Calculated properties

- P21 Te2O5(001) on P42/nmc ZrO2(100): r2SCAN+rVV10 ideal work of separation 1.05 J m⁻², minimum interfacial distance 2.08 Å, potential step due to the interface dipole 1.01 eV